With DFT-r2SCAN, we obtain for orthorhombic Al1 Be1 Cr1 Se4 (Imma) an upshift of the highest-wavenumber Raman line at 1% compressive linear strain of 27.7 cm^-1.
With DFT-r2SCAN, we obtain for hexagonal Ge1 Ni3 (P6_3/mmc) an upshift of the highest-wavenumber Raman line at 1% compressive linear strain of 20.6 cm^-1.
With DFT-r2SCAN, we obtain for hexagonal Ge2 Ni3 (P-6m2) an upshift of the highest-wavenumber Raman line at 1% compressive linear strain of 18.3 cm^-1.
With DFT-r2SCAN, we obtain for hexagonal Cr2 Ge3 Ti3 (P6_3/mcm) an upshift of the highest-wavenumber Raman line at 1% compressive linear strain of 12.9 cm^-1.
Calculations on Sc3Re2Ge3 (P63/mcm) with DFT-r2SCAN yield an upshift of the highest-wavenumber Raman line at 1% compressive linear strain of 15.1 cm^-1.
With DFT-r2SCAN, we obtain for tetragonal Be1 Ga2 Ge1 N4 (I-42m) an upshift of the highest-wavenumber Raman line at 1% compressive linear strain of 25.5 cm^-1.
With DFT-PBEsol, we obtain for CaBeGe (P63/mmc) an upshift of the highest-wavenumber Raman line at 1% compressive linear strain of 16.7 cm^-1.
With DFT-r2SCAN, we obtain for orthorhombic Si5 Ta6 (Ibam) an upshift of the highest-wavenumber Raman line at 1% compressive linear strain of 20.6 cm^-1.